Simulation summary

* Hf2ZrAlN (Cmc21): AM05 density of states within about 0.4 eV of the Fermi energy 0.543 states/eV per atom
* Ca2La4As3N2 (I4/mmm), neutral nitrogen vacancy, 33-atom cell: HISS density of states within about 0.4 eV of the Fermi energy 0.268 states/eV per atom
* Ti3AgAl4 (P2/m), neutral Ti vacancy (next to 8 Al and 4 Ti), 32-atom cell: HSEsol density of states within about 0.4 eV of the Fermi energy 0.506 states/eV per atom
* In2Al2N3Sb (Pm), O substituting for N (site 3 of 6), 1 in 12: GGA-PBEsol density of states within about 0.4 eV of the Fermi energy 0.146 states/eV per atom
* TaNbW2 (P4/mmm): GGA-PBEsol density of states within about 0.4 eV of the Fermi energy 0.712 states/eV per atom
* Hf2RuZn (P4/mmm), neutral ruthenium vacancy, 32-atom cell: GAM density of states within about 0.4 eV of the Fermi energy 0.493 states/eV per atom
* epsilon-FeSi-type nickel monosilicide: WC density of states within about 0.4 eV of the Fermi energy 0.357 states/eV per atom
* HfZrCN (P4mm), Sn substituting for Zr (next to 2 C and 4 N), 1 in 12: GGA-PBEsol density of states within about 0.4 eV of the Fermi energy 0.236 states/eV per atom
* ZrTaCSn (P-3m1), nitrogen replacing carbon (next to 6 Zr), 1 in 8: HSE density of states within about 0.4 eV of the Fermi energy 0.328 states/eV per atom
* SrAg4Zn (P-6m2), copper replacing silver (8-fold site), 1 in 24: r²SCAN density of states within about 0.4 eV of the Fermi energy 0.382 states/eV per atom
* Mg4RhAu2Ag (R-3m): HSE density of states within about 0.4 eV of the Fermi energy 0.275 states/eV per atom
* ZrMoS4 (P-3m1), bromine replacing sulfur (site 4 of 4), 1 in 32: BEEF-vdW density of states within about 0.4 eV of the Fermi energy 0.357 states/eV per atom
* Ti6NiAl2 (P-62m), neutral titanium vacancy (14-fold site), 27-atom cell: r²SCAN density of states within about 0.4 eV of the Fermi energy 1.075 states/eV per atom
* ScFe4Al8 (I4/mmm), neutral scandium-on-iron antisite defect, 26-atom cell: SCAN+rVV10 density of states within about 0.4 eV of the Fermi energy 0.463 states/eV per atom, electron spin polarization in an energy window around E_F -27.17 %, net μ_spin per cell 11.16 μB, maximum atom-resolved spin moment 2.038 μB
* TiV4Cr (C2/m): GGA-PBEsol density of states within about 0.4 eV of the Fermi energy 1.527 states/eV per atom
* Mg3La4Ag (P4/mmm), neutral nitrogen interstitial defect, 32-atom cell: r2SCAN-L density of states within about 0.4 eV of the Fermi energy 0.962 states/eV per atom
* TiPdCuIn (F-43m), neutral titanium-on-copper antisite defect, 32-atom cell: GGA-PBEsol density of states within about 0.4 eV of the Fermi energy 0.567 states/eV per atom
* Ti6VMoC4 (R3m), neutral titanium vacancy (site 1 of 2), 24-atom cell: r²SCAN density of states within about 0.4 eV of the Fermi energy 0.603 states/eV per atom
* Ti4V9 (R-3m), neutral vanadium vacancy (14-fold site), 52-atom cell: GAM density of states within about 0.4 eV of the Fermi energy 1.553 states/eV per atom
* TiMnTe4 (P-3m1): r2SCAN+rVV10 density of states within about 0.4 eV of the Fermi energy 0.461 states/eV per atom, electron spin polarization in an energy window around E_F 44.62 %, maximum atom-resolved spin moment 3.627 μB
* Ca3Au8Sn3 (P-1), neutral gold vacancy (10-fold site), 28-atom cell: HSE12s density of states within about 0.4 eV of the Fermi energy 0.329 states/eV per atom
* Mg2In2La2PtLi (P1): HSE density of states within about 0.4 eV of the Fermi energy 0.476 states/eV per atom
* ZrNbIr10 (C2/m): GGA-PBEsol density of states within about 0.4 eV of the Fermi energy 0.759 states/eV per atom, VRH shear modulus G 200.8 GPa, E_Hill 502.2 GPa, ω_max(Γ) of the simulation cell 240.4 cm⁻¹, mixing enthalpy with respect to Cmmm NbIr5 and Cmmm ZrIr5 2.403 meV/atom, polycrystalline Poisson's ratio ν (Hill average) 0.250
* Sn4SbP2 (R-3m), Bi substituting for Sn (6-fold site), 1 in 16: r²SCAN density of states within about 0.4 eV of the Fermi energy 0.303 states/eV per atom
* In5As2Sb3 (C2/m), neutral antimony-on-indium antisite defect (site 1 of 3), 30-atom cell: DFT-LDA density of states within about 0.4 eV of the Fermi energy 0.505 states/eV per atom
* TaTiWMo5 (P42/mmc): HSE density of states within about 0.4 eV of the Fermi energy 0.531 states/eV per atom
* TaRhP (Pnma): r2SCAN+SOC density of states within about 0.4 eV of the Fermi energy 0.541 states/eV per atom
* HfTaSnS6 (P3m1): r2SCAN+D3(BJ) density of states within about 0.4 eV of the Fermi energy 0.230 states/eV per atom
* Rh2Cd5 (Pbam), neutral Rh vacancy, 28-atom cell: GGA-PBEsol density of states within about 0.4 eV of the Fermi energy 0.420 states/eV per atom
* Zr3Co8In (P3m1), hafnium replacing zirconium (next to 12 Co and 4 Zr), 16.7% Hf: SOGGA11 density of states within about 0.4 eV of the Fermi energy 1.329 states/eV per atom, electron spin polarization in an energy window around E_F -16.27 %, net μ_spin per cell 6.957 μB, maximum atom-resolved spin moment 0.577 μB
* Mo3Cr (Pm-3n), neutral chromium vacancy, 32-atom cell: r2SCAN+SOC density of states within about 0.4 eV of the Fermi energy 0.744 states/eV per atom
* A15 Nb3Si (Pm-3n): HISS density of states within about 0.4 eV of the Fermi energy 0.845 states/eV per atom